First-principles data

Hf4Au2AlIn (space group P4/mmm) ((1+1) SL) was studied in PET-OMat-S (machine-learned potential), where its formation energy equals -0.34 eV atom⁻¹.

Within hybrid DFT (HSE06), Mo2AsP (space group Pmm2) (1 + 1 superlattice) (remark: doubtful: it includes the strain energy of another functional's geometry) is found to have a formation energy of -0.52 eV atom⁻¹.

Within DFT (r2SCAN), Sc3GeS2 (space group Immm) is found to have a formation energy of -1.79 eV atom⁻¹.

Within DFT (r2SCAN), ZrTiTe2 (space group P-6m2) ((4+4) SL) is found to have a formation energy of -0.88 eV atom⁻¹.